DFT results

r²SCAN+rVV10 with HSE06 band edges run on Pb(110) [Fm3̄m]/CoO(100) [Fm3̄m] contact (remark: this method failed a lab check: a barrier's change between two metals on one substrate) finished: electron barrier = 2.04 eV, hole barrier = 1.57 eV